Computed values

compound, symmetry, system, functional, remark, result
ordered W0.5Mo0.5S0.5Te1.5, "P3m1, No. 156", "P replacing S (next to 3 Mo), 1 of 6 replaced", r²SCAN, doubtful, net spin moment of the cell 0.440 μB; largest spin moment on one atom 0.099 μB
wolframite-type NiMoO4, -, "Be replacing Ni, 1 of 4 replaced", r2SCAN+rVV10, not the ground state, net spin moment of the cell 6 μB; largest spin moment on one atom 1.652 μB
2H-MoS2, "P6_3/mmc, No. 194", "Cu replacing Mo, Cu doping level: 25%", r²SCAN, doubtful, net spin moment of the cell 0.131 μB; largest spin moment on one atom 0.034 μB
Ba2TiO4, P21/c, "Br substituting for O (site 1 of 4), 1 in 16", GGA-PBEsol, -, net spin moment of the cell 1 μB; largest spin moment on one atom 0.347 μB
Sr2ScO3Cl, "P4/nmm, No. 129", "neutral Cl vacancy defect, periodic cell with 28 atoms", GGA-PBEsol, -, net spin moment of the cell 1.004 μB; largest spin moment on one atom 0.045 μB
ScAgP2O7, "C2, No. 5", "neutral P vacancy defect, periodic cell with 33 atoms", r²SCAN, -, net spin moment of the cell 3 μB; largest spin moment on one atom 0.637 μB
K2H2AlOF5, "Cmcm, No. 63", "Sn replacing Al, 1 of 4 replaced", GGA-PBEsol, -, net spin moment of the cell 1 μB
ZnB2C8N8, -, "neutral C vacancy defect (site 1 of 2) in a sheet, periodic cell with 19 atoms", GAM, -, net spin moment of the cell 2 μB; largest spin moment on one atom 1.298 μB
CuBiW2O8, "P1, No. 1", "vanadium replacing W (site 2 of 2), 1 of 8 replaced", GGA-PBEsol, -, net spin moment of the cell 1 μB; largest spin moment on one atom 0.197 μB
CaPS3, P21/c, "Ge substituting for P, 1 in 8", r2SCAN+rVV10, -, net spin moment of the cell 1 μB; largest spin moment on one atom 0.099 μB
YSc7N8, "Fm-3m, No. 225", "neutral Sc vacancy defect (site 1 of 2), periodic cell with 32 atoms", r2SCAN+D3(BJ)-ATM, "doubtful: the moment doesn't fit the electron count, so bands are partly filled on this k-mesh", net spin moment of the cell 1.89 μB; largest spin moment on one atom 0.298 μB
TlAlI4, "P2_1/c, No. 14", "Te replacing I (site 1 of 4), 1 of 16 replaced", r²SCAN, -, net spin moment of the cell 1 μB; largest spin moment on one atom 0.416 μB
CoPt3, Pm-3m, "Au substituting for Pt, 1 in 24", HSE12s, doubtful, net spin moment of the cell 30.08 μB
Ba2HfFeO6, "Fm-3m, No. 225", "N replacing O, 1 of 18 replaced", r²SCAN, -, net spin moment of the cell 7.001 μB; largest spin moment on one atom 1.966 μB
Sr2FeO3F, I4mm, "neutral F vacancy, 28-atom cell", r2SCAN+rVV10, -, net spin moment of the cell 1 μB; largest spin moment on one atom 3.795 μB
gamma-Li3PS4, -, "Cl replacing S (site 1 of 3), 1 of 16 replaced", r²SCAN, -, net spin moment of the cell 1 μB; largest spin moment on one atom 0.278 μB